According to rev-vdW-DF2, adsorbed CH3N(CH)CH2 on Pt(111) has a q_Bader(ads) of 0.25 e, a work function change upon adsorption at one adsorbate per 1.29 nm² of -1.38 eV and a highest harmonic wavenumber of the adsorbate of 3057 1/cm. According to rev-vdW-DF2, CH3* on Rh(211) at an EtCp precoverage of 1.7 nm⁻² (in-plane cell area 1.78 nm²) has a q_Bader(ads) of -0.22 e, an adsorption-induced work function change of -0.05 eV and a highest harmonic wavenumber of the adsorbate of 3001 1/cm. At the rev-vdW-DF2 level, NH2NH on N(CH3)2/Mo(321) at a precoverage of 3.6 N(CH3)2/nm² (in-plane cell area 1.11 nm²) shows a q_Bader(ads) of -0.52 e, an adsorption-induced work function change of -0.30 eV and a highest harmonic wavenumber of the adsorbate of 3323 1/cm. At the r2SCAN+rVV10 level, NH2 on F-passivated α-Al2O3(1-102) with 8.2 terminal and 8.2 bridging F per nm² (undissociated, 0.82 molecules/nm²) (remark: the surface is metastable, as it has a lower form; a bond of the surface opens) shows a total Bader charge summed over the adsorbate atoms, net of nuclear charge of 0.02 e, an adsorbate-induced shift of the vacuum level of -1.93 eV and an absolute Hirshfeld spin moment of the adsorbate of 0.87 μB. At the rev-vdW-DF2 level, Ni(acac)2 adsorbed on Ni/Si-terminated NiSi(111) precovered with 5.2 Cl per nm² (1.54 nm² cell, acac: acetylacetonate) (remark: the layer rearranges into a higher form than its reference, and a lower one may exist; the search may have missed a lower arrangement of the layer) shows a q_Bader(ads) of -1.47 e, an adsorption-induced work function change of -1.32 eV and a highest harmonic wavenumber of the adsorbate of 3116 1/cm. At the rev-vdW-DF2 level, cyclo[C(CH2)CCCHCH] on the Al-terminated (110) surface of D0₂₃ ZrAl3 shows a q_Bader(ads) of -2.77 e, a work function change upon adsorption at one adsorbate per 1.47 nm² of 0.00 eV and a highest harmonic wavenumber of the adsorbate of 3104 1/cm. At the rev-vdW-DF2 level, NH2 adsorbed on Ir(211) precovered with 1.6 hfac per nm² (1.82 nm² cell, hfac: hexafluoroacetylacetonate) shows a q_Bader(ads) of -0.19 e, an adsorption-induced work function change of -0.19 eV and a highest harmonic wavenumber of the adsorbate of 3442 1/cm. At the rev-vdW-DF2 level, adsorbed ScI3 on Al3Sc(111) (mixed Al/Sc termination, Al precoverage 16.4 nm⁻²) (in-plane cell area 1.16 nm²) (remark: the surface itself rearranges) shows a q_Bader(ads) of -0.62 e, an adsorption-induced work function change of 0.22 eV and a highest harmonic wavenumber of the adsorbate of 200 1/cm.